According to r²SCAN+U, Ce4CBr4Cl in C2/m has a NN Ce–C separation of 2.54 Å, a NN Ce–Br separation of 2.99 Å and a NN Ce–Cl separation of 3.07 Å.
At the r²SCAN+rVV10 level, Y₅CaAs₆ in C2/m, #12 shows a NN Y–As separation of 2.87 Å and a NN Ca–As separation of 2.95 Å.
At the DFT-r2SCAN level, SiO₂ in I-42d, #122 shows a NN Si–O separation of 1.61 Å.
At the DFT-r2SCAN level, Al₂Cu₇Y₃ in R-3m, #166 shows a NN Cu–Al separation of 2.50 Å, a NN Cu–Cu separation of 2.57 Å, a NN Y–Cu separation of 2.99 Å and a NN Y–Al separation of 3.02 Å.
At the r²SCAN+U level, Cr₈Fe₃MgO₁₆ in P-4m2, #115 shows a NN Mg–O separation of 1.97 Å, a NN Cr–O separation of 1.99 Å and a NN Fe–O separation of 2.00 Å.
According to DFT-r2SCAN, Sn₂Pd₃Ca₂ in C2/m, #12 has a NN Pd–Sn separation of 2.67 Å and a NN Ca–Pd separation of 3.07 Å.
According to r²SCAN+rVV10, Mo₃TlSe₃ in P6₃/m, #176 has a NN Mo–Se separation of 2.62 Å and a NN Tl–Se separation of 3.41 Å.
At the DFT-r2SCAN level, BaIn3 in Cmcm shows a NN In–In separation of 3.07 Å and a NN Ba–In separation of 3.51 Å.
At the DFT-r2SCAN level, Al₂Ir₃Mn in P4/mmm, #123 shows a NN Ir–Al separation of 2.56 Å and a NN Mn–Ir separation of 2.65 Å.
According to r²SCAN+rVV10, C₁₇H₁₂Br₂N₄O₂S in P-1, #2 has a NN C–S separation of 1.72 Å and a NN C–Br separation of 1.89 Å.
According to DFT-r2SCAN, FeZr₅ in C2/m, #12 has a NN Zr–Fe separation of 2.64 Å and a NN Zr–Zr separation of 3.09 Å.
At the r²SCAN+U level, UInSrBr₆ in P-31c, #163 shows a NN U–Br separation of 2.93 Å, a NN Sr–Br separation of 3.05 Å and a NN In–Br separation of 3.33 Å.
At the DFT-r2SCAN level, MoTa in Cmmm, #65 shows a NN Ta–Mo separation of 2.75 Å.
According to DFT-r2SCAN, ScBa₂TeO₆ in Fm-3m, #225 has a NN Te–O separation of 2.06 Å, a NN Sc–O separation of 2.11 Å and a NN Ba–O separation of 2.94 Å.
At the r²SCAN+rVV10 level, PtBaP in P2₁/c, #14 shows a NN Pt–P separation of 2.28 Å and a NN Ba–P separation of 3.24 Å.
According to DFT-r2SCAN, CsLuNb6Cl18 in P-31c has a NN Nb–Cl separation of 2.45 Å, a NN Lu–Cl separation of 2.61 Å and a NN Cs–Cl separation of 3.85 Å.
At the DFT-r2SCAN level, ordered IrSn₀.₅Si₀.₅ in Pmmn, #59 shows a NN Ir–Si separation of 2.40 Å and a NN Ir–Sn separation of 2.77 Å.
At the DFT-r2SCAN level, YMn6Si6 in P6/mmm shows a NN Si–Si separation of 2.37 Å, a NN Mn–Si separation of 2.44 Å and a NN Y–Si separation of 2.76 Å.
At the DFT-r2SCAN level, Pu₂O₉P₂ in Cmce, #64 shows a NN P–O separation of 1.52 Å and a NN Pu–O separation of 2.06 Å.
At the DFT-r2SCAN level, PuRbCs₂F₆ in Fm-3m, #225 shows a NN Pu–F separation of 2.27 Å, a NN Rb–F separation of 2.66 Å and a NN Cs–F separation of 3.49 Å.
According to r²SCAN+rVV10, BaLa4Sb5 in Immm has a NN La–Sb separation of 3.21 Å and a NN Ba–Sb separation of 3.31 Å.
At the r²SCAN+U level, VZnLa₂O₆ in P2₁/c, #14 shows a NN V–O separation of 1.87 Å, a NN Zn–O separation of 2.08 Å and a NN La–O separation of 2.42 Å.
According to r²SCAN+rVV10, PrHBr2 in R3m has a NN Pr–H separation of 2.32 Å and a NN Pr–Br separation of 3.04 Å.
According to r²SCAN+rVV10, PbLa₂Te in P4/mmm, #123 has a NN La–Pb separation of 3.26 Å and a NN La–Te separation of 3.26 Å.